DFT results

| Compound | Symmetry | System | Functional | Remark | V/N [A^3/atom] |
|---|---|---|---|---|---|
| Ta2Cl | C2/m | - | PW91 | - | 18.2 |
| InGaNSb | Pmm2 | - | DFT (r2SCAN) | - | 21.0 |
| ordered PbGe0.5Sn0.5 | P3m1 | under 2 GPa pressure | DFT-PBE | - | 34.6 |
| Cu2In5 | I4/mmm | at 8 GPa | vdW-DF-cx | - | 18.9 |
| NbSi5C6 | P3m1 | - | GFN1-xTB (tight binding) | - | 11.7 |
| Nb5C6 | P63/mcm | - | DFT (LDA) | - | 11.6 |
| ordered InAs0.75P0.25 | P-43m | - | DFT-PBEsol | - | 28.0 |
| In4NSb3 | Amm2 | - | PET-OMAD-S (machine-learned potential) | - | 28.7 |
| LiNbNCl | P-6m2 | under 6 GPa pressure | PET-OMat-S (machine-learned potential) | - | 12.6 |
| Ta3MoSe8 | Immm | under 20 GPa pressure | DFT-PBEsol | - | 19.2 |
| TaNb2VN4 | R3m | at 4.5 GPa | SCAN | - | 10.2 |
| CaCuOS | Cmcm | - | MACE-MPA-0 (machine-learned potential) | doubtful: it relaxed to a cell whose proportions differ from the given one's by over 8% | 15.7 |
| Sr2HfTiO6 | Fm-3m | ε_biax = -2% in the (001) plane | DFT-PBEsol | - | 12.4 |
| CdHgZnTe3 | P1 | Cm ordering, 71% unlike pairs | DFT-PBE | - | 33.8 |
| ordered Cd0.5Hg0.5Br2 | P-4m2 | ε_biax = +2% in the (001) plane | PET-MAD-S 1.6+D3(BJ) (machine-learned potential) | - | 33.0 |
| BaFe2ZrO6 | P4/mmm | - | DFT-PBEsol | - | 10.7 |